DFT results

compound	space group	method	computed band gap [eV]
C7H15NaO7Te	P2_1	HSE06	4.42
Cs2Sc2NpS6	C2/m	HSE06	2.92
Y3Rh2Pt	P4/mmm	r²SCAN	0.00
K3TcO2(CN)4	P-1	HSE06	3.90
LaHfTaN3	P2_1/m	HSE06	0.00
K2Ti2O3Se2	C2/m	HSE06	2.38
ordered ZnSe0.875S0.125	F-43m	HSE06	2.47
Co4AmO8	C2/m	HSE06	0.67